- the reaction CHCCHCHCC* + O* → CCCHCHCC* + OH* on Mo(110): rev-vdW-DF2 (remark: this method missed its lab check) activation barrier with respect to the separately adsorbed reactants 1.85 eV
- reaction RuO(CH₃)F₃* + H* → RuOF₃* + CH₄* on the Ru(0001) surface: r²SCAN+rVV10//rev-vdW-DF2 (remark: the same calculation in rev-vdW-DF2 missed its lab check; a much lower path may exist; the saddle is mainly another motion than the bond's breaking) activation barrier with respect to the separately adsorbed reactants 1.30 eV
- reaction H₂O* + Cl* → HCl* + OH* on the Rh(211) surface: optB88-vdW//rev-vdW-DF2 (remark: the same calculation in rev-vdW-DF2 missed its lab check; freeing the products takes more than this barrier; a reactant or product has no intact minimum) activation barrier with respect to the separately adsorbed reactants 1.21 eV